First-principles data

Compound	Theory	Remark	Result
Cd-doped (10^16.7 cm⁻³) InSe alloyed with 20% GaSe and grown at 325 °C with an anion share of 0.6	VASP (PBEsol with hybrid band edges)	-	log10 hole carrier concentration (cm-3) 14.92; decimal logarithm of the compensation charge density in cm⁻³ 16.69; log10 of the solubility limit in cm⁻³ 16.52; chemical potential excess over saturation 0.0423 eV
P-doped CdTe (10^16.8 cm⁻³) grown at 410 °C with an anion share of 0.42	VASP (PBEsol with hybrid band edges)	-	log10 hole carrier concentration (cm-3) 16.70; log10 of the solubility limit in cm⁻³ 15.92; chemical potential excess over saturation 0.231 eV
WS2 doped to 10^20.5 cm⁻³ with niobium, grown at 850 °C in 10^−3 bar of hydrogen with the anion chemical potential a fraction 0.8 of the way from the anion-poor to the anion-rich limit, and subsequently annealed at 775 °C	our DFT code (r2SCAN)	hydrogen from H2 or its compound with the anion, whichever gives it the lower chemical potential	log10 hole carrier concentration (cm-3) 20.50; log10 of the solubility limit in cm⁻³ 20.71; chemical potential excess over saturation -0.137 eV
MoS2, doped with 10^19 cm⁻³ Ta, grown at 700 °C with anion share 0.1	VASP (PBEsol with hybrid band edges)	-	log10 hole carrier concentration (cm-3) 17.72; acceptor level measured from the valence-band edge 0.190 eV; chemical potential excess over saturation -0.600 eV